Calculated properties

Formula & Symmetry & Functional & V/N [Å3/atom] \\
\hline
Ag₄Cd₃Sc & Im-3m, #229 & PBE & 19.7 \\